Computed values

Sc2Hf2GeSe8 (space group C2/m)
functional: r2SCAN
modulus of rigidity: 30 GPa
E-modulus: 73 GPa